First-principles data

At the PBEsol+DMFT level, B4 Co1 Ni7 (Amm2) ([001] axis strained uniaxially by +2%) shows a maximum dynamically screened moment of a d shell in the paramagnetic state of 0.386 Bohr magnetons, a largest instantaneous d-shell magnetic moment of 1.461 Bohr magnetons and a quasiparticle mass enhancement of 1.482.
At the PBEsol+DMFT level, Co1 Ni1 (Pmma) (P = 10 GPa) shows a maximum dynamically screened moment of a d shell in the paramagnetic state of 0.935 Bohr magnetons, a largest instantaneous d-shell magnetic moment of 1.636 Bohr magnetons and a quasiparticle mass enhancement of 2.291.